When Ti5Ta in P-62m (+1.2% uniaxial strain along [0001]) is calculated with HSE12s, the theoretical energy band gap is 0.00 eV.